First-principles data

Q: What does PBEsol give for tetragonal NbSiAs(1 0 0) (P4/nmm) (t_film = 8.7 Å)?
A: The surface energy is 2.10 J/m².

Task: estimate the PET-OMAD-S (machine-learned potential) result for a neutral H interstitial in RuCuAl4 (I422) (24-atom cell, from the pure elements).
Answer: energy of formation 0.25 eV

Q: What does rVV10 give for nitrogen replacing oxygen (site 1 of 4) in orthorhombic CdSn5O6 (Pmm2) (1-in-12 replacement)?
A: The density of states N(E) averaged over approximately EF ± 0.4 eV is 0.119 states/eV per atom.

Task: estimate the PBEsol result for tetragonal RuFe2Ni(1 1 0) (P4/mmm) (t_film = 4.2 Å).
Answer: WF 4.85 eV

Task: estimate the SevenNet-0 (machine-learned potential) result for monoclinic Li3Ga2AlS5O (Cm).
Answer: K0 55 GPa

Task: estimate the PBE result for a (1 0 0)-oriented surface of monoclinic palladium diphosphide (PdP2) (C2/c) (t_film = 5.9 Å).
Answer: E_vac − E_CBM 4.83 eV

Task: estimate the PET-MAD-S 1.6 (machine-learned potential) result for trigonal Sc2VN3 (P-3m1).
Answer: K0 244 GPa

Task: estimate the PBEsol result for monoclinic CdHgZn2Se3S (Pm).
Answer: cell volume per atom 24.4 Å³ per atom

Task: estimate the PBEsol result for a neutral vacant silver site (site 2 of 2) in tetragonal MgAg3 (I4/mmm) (supercell size: 32 atoms).
Answer: density of states N(E) averaged over approximately EF ± 0.4 eV 0.289 states/eV per atom

Task: estimate the PBE result for trigonal barium iodide (BaI2) (P31m).
Answer: cell parameter a 9.255 angstrom and c lattice constant 5.266 angstrom

Task: estimate the RPBE result for monoclinic CoNiBr4 (P2/m) (remark: doubtful: it includes the strain energy of another functional's geometry).
Answer: formation energy -0.32 eV per atom

Task: estimate the HSE06@PBE result for orthorhombic InGa2P3(1 0 0) (Imm2) (t_film = 7.9 Å).
Answer: VBM depth below vacuum 5.74 eV

Task: estimate the vdW-DF-cx result for a (1 1 1)-oriented surface of cubic titanium (Ti) (Fm-3m) (t_film = 19.0 Å).
Answer: WF 4.59 eV
Experimentally, Ti (P63/mmc) has a work function of 4.45 eV (photoelectric).

Task: estimate the r²SCAN result for Ge2S3Se (P1).
Answer: calculated energy gap 2.59 eV

Q: What does SevenNet-0 (machine-learned potential) give for monoclinic TaNbAl6 (C2/m)?
A: The GH is 27.03 GPa and the E_Hill is 75.76 GPa.

Task: estimate the PBE result for orthorhombic GaAl2N3(1 0 0) (Cmc21) (t_film = 14.1 Å).
Answer: E_vac − E_CBM 3.03 eV

Q: What does SevenNet-0 (machine-learned potential) give for a neutral gallium antisite on the phosphorus site in CuAu-type InGaP2 (32-atom supercell, referenced to the pure elements)?
A: The energy of formation is 1.28 eV.

Q: What does SCAN give for tetragonal TaRu2Al (P4/mmm) (remark: doubtful: the average over energy may be far from the value at the Fermi level itself, and can even change the other way)?
A: The density of states N(E) averaged over approximately EF ± 0.4 eV is 0.207 states/eV per atom.

Task: estimate the PBEsol result for Nb substituting for Ta (3-fold site) in TaVH (Cm) (12.5% Nb).
Answer: cell parameter a 9.116 angstrom, lattice parameter b 6.399 angstrom, c lattice constant 6.282 angstrom, mean dopant–neighbour distance over the 3 closest atoms 2.051 angstrom and relative change in mean atomic volume -0.061 %

Task: estimate the HSE06 result for rutile titanium dioxide(1 0 0) (t_film = 11.5 Å).
Answer: E_vac − E_CBM 5.08 eV
When TiO2 (rutile, P42/mnm) is measured, the electron affinity is 4 eV (single crystal, derived from Au barrier height, assuming effective mass 9 m0, Au Schottky barrier).

Task: estimate the PBEsol result for a (001) film of CoAl2 (about 8 Å thick, with Ga for the outermost Al).
Answer: magnetic moment per atom 0.36 μB per atom

Task: estimate the SCAN result for a neutral vacant silicon site (site 2 of 2) in monoclinic GeSi2N4 (P21/m) (supercell size: 28 atoms).
Answer: total spin magnetic moment of the cell 4 μ_B and highest spin magnetic moment among all atomic sites 0.721 μ_B

Q: What does r²SCAN give for AlIn5PNAs3Sb (P1)?
A: The crystallographic density Dx is 5.401 g/cm3, the mean nearest-neighbour (NN) spacing is 2.372 angstrom, the cell parameter a is 6.822 angstrom, the lattice parameter b is 7.177 angstrom, the c lattice constant is 7.189 angstrom and the average distance from P to its 4 nearest neighbors is 2.567 angstrom.

Q: What does r²SCAN+D3(BJ) give for an ultrathin sheet of FeOCl-type zirconium nitride bromide (3 ML)?
A: The electron band mass is 0.34 m_e.